{"formula": "Ti5VRhNi", "sg": "Pmm2", "xc": "PET-OMat-S (machine-learned potential)", "arithmetic mean of the Voigt and Reuss shear moduli [GPa]": 45.12, "polycrystalline Young's modulus (Hill) [GPa]": 122.8, "ν_H": 0.361, "longitudinal acoustic velocity (polycrystalline average) [km/s]": 5.751, "transverse elastic wave velocity in the polycrystal [km/s]": 2.685, "elastic Debye temperature θ_D [K]": 365.1}
{"formula": "chalcopyrite-type CuPN2", "xc": "vdW-DF2", "arithmetic mean of the Voigt and Reuss shear moduli [GPa]": 92.95, "polycrystalline Young's modulus (Hill) [GPa]": 236.6, "second-order elastic constant C11 [GPa]": 259.0, "second-order elastic constant C12 [GPa]": 106.9, "second-order elastic constant C13 [GPa]": 137.7}